DD-RSH-CAM predicts that the Pt interstitial in trigonal YOF (remark: a further charge may be stable; a lower state may be missing; this method missed its lab check) has a most positive stable charge of 4 e and a lowest charge state that is stable of 0.00 e. RPBE//rev-vdW-DF2 gives the elementary step HCOOH* → COOH* + H* on Rh(211) precovered with 1.7 cyclopentadienyl groups per nm² (1.78 nm² cell) (remark: not checked against measurements; the search may have missed a lower arrangement of the layer) a ΔE_r (each adsorbed species calculated separately) of -0.78 eV. RPBE on r²SCAN geometries predicts that Bi_Ni substitutional defect in amorphous Ni₅₀Ta₅₀ (mean over sites) (remark: not checked against measurements; a learned potential made the glass; only 2 sites gave a value; sites were chosen for an easy hop of the host's atom) has an E_bind to an adjacent Ni vacancy (> 0 for attraction) of 0.66 eV. DFT (PBEsol) predicts that randomly placed Mo atoms on Sc sites in Al3Sc (Pm-3m) (5.8 per 100 lattice sites, or 23% of the Sc sites) has a shortest Mo–Mo distance of 4.15 Å, a d_min(Mo–Sc) of 3.77 Å, a d_min(Mo–Al) of 2.62 Å, a shortest Sc–Sc distance of 3.96 Å, a d_min(Sc–Al) of 2.81 Å and a shortest Al–Al distance of 2.65 Å. binary-encounter-Bethe (BEB) theory on G0W0 levels//ωB97X-D3(BJ) predicts that gaseous Ti(NH2)2(NMe2) (name: diamido(dimethylamido)titanium) (remark: not checked against measurements) has a total electron-impact ionization cross section at 8 eV of 0.138 Å², a total electron-impact ionization cross section at 10 eV of 0.747 Å², a total electron-impact ionization cross section at 12 eV of 1.83 Å², a total electron-impact ionization cross section at 15 eV of 3.88 Å², a total electron-impact ionization cross section at 20 eV of 7.95 Å² and a total electron-impact ionization cross section at 30 eV of 13.6 Å². HSE06 ΔSCF on r²SCAN geometries gives F on Te's site in zinc-blende CdTe (F-43m) (charge -1, atom: F with 2 Cd at 2.21 to 2.22 Å, part of the defect) (remark: such values missed their lab check, which had only other elements) a F 1s binding energy minus that of fluorine substituting for tellurium in charge state +1 of -0.78 eV. RPBE on rescaled r²SCAN geometries predicts that a free-standing 1.83 nm thick (100) film of TaP (I41md) (11 atomic layers) (remark: not checked against measurements) has a per-atom excess energy E_exc vs. bulk (0 K) of 0.278 eV atom⁻¹ and an excess energy normalized by the nominal surface area at 0 K of 2.55 J/m2. r²SCAN+rVV10 predicts that Pt adatom on θ-TaN(0001) with 1 ML NH at the next N sites (remark: this method missed its lab check on barriers; the program warned about an electronic state; the slab's magnetism may be an artefact; an idealized termination) has a surface migration energy by the hopping mechanism, easiest direction of 0.235 eV.